[r2SCAN meta-GGA] Mg₂HgZnS₄ (space group No. 160): volume = 22.6 Å^3/atom